At the r2SCAN, of the electrons alone, at long wavelengths level, Ba(H2O2)2(O2) [C2/c] shows a refraction index of 1.728 and a birefringence of 0.102.

According to r2SCAN, of the electrons alone, at long wavelengths, ZrHf2S6 [C2/m, no. 12] has a refraction index of 2.680 and a birefringence of 0.887.

At the r2SCAN, of the electrons alone, at long wavelengths level, Sr2NdTaO6 [P21/c] shows a refraction index of 2.028 and a birefringence of 0.016.

When BiAsO4 (I41/a) is measured, the refractive index is 2.2 (tetrarooseveltite, scheelite type, at 589 nm, mean index). According to r2SCAN, of the electrons alone, at long wavelengths, tetrarooseveltite (BiAsO4) has a refraction index of 2.231 and a birefringence of 0.036.